First-principles data

Tetrakis(dimethylamido)hafnium adsorbed on O-precovered W(110) (θ = 0.5 ML, threefold hollows, 2×1 structure) (1.13 nm² of surface per supercell) was studied in r2SCAN+rVV10 (remark: the adsorbed molecule has a nearly broken bond), where its shortest distance from the molecule's Hf to the surface's W equals 3.13 Å.
The reaction F* + Hf(MeCp)2Me(OMe) → Me* + Hf(MeCp)2F(OMe) (Hf(MeCp)2Me(OMe) = methoxo(methyl)bis(methylcyclopentadienyl)hafnium) on amorphous HfO2 with a surface F density of 6.7 nm⁻² (supercell area 1.19 nm², p_gas = 10 Pa) was studied in transition-state theory on HSE06-D3(BJ)//r2SCAN+rVV10 (remark: r2SCAN+rVV10 missed its lab check on sticking probabilities; a lower path may exist; one patch of a glass that a learned potential made; the slab has a lower form; with estimated vibrations), where its log10 of the rate constant from the adsorbed state in s⁻¹ at 250 °C equals -3.2.